Calculated properties

We ran r2SCAN+U on rhombohedral Ba₄YMn₃O₁₂ (space group R-3m, No. 166) and found that its K/μ is 2.46, its longitudinal acoustic velocity is 5.54 km/s, its S-wave velocity VS is 2.84 km/s, its mean acoustic wave velocity is 3.18 km/s, its ΘD is 394 K and its theoretical minimum κL is 1.1 W/m·K.
We ran r2SCAN on monoclinic CuMg₂WO₆ (space group P2₁/c, No. 14) and found that its K/μ is 1.84, its longitudinal acoustic velocity is 6.00 km/s, its S-wave velocity VS is 3.37 km/s, its mean acoustic wave velocity is 3.75 km/s, its ΘD is 509 K and its theoretical minimum κL is 1.5 W/m·K.